Calculated properties

Task: estimate the rev-vdW-DF2 result for CHCCHCHCHCCH adsorbed on Rh(100).
Answer: shortest C-Rh distance (adsorbate C, surface Rh) 2.03 Å and d_max(C-C) within the adsorbate 1.47 Å